Simulation summary

When the recoil ejection of O from the surface of fluorinated monoclinic HfO₂(-111) surface with 18.3 F atoms per nm² (kick along the outward normal to the O atom, which has 3 O-Hf bonds to the surface and lies 1.84 Å below the highest atom, 1.31 nm² cell at 0 K) is calculated with r²SCAN+rVV10 on r²SCAN geometries (remark: not checked against measurements), the frozen-atom removal energy (to take neutral O far away with every atom frozen) is 10.01 eV.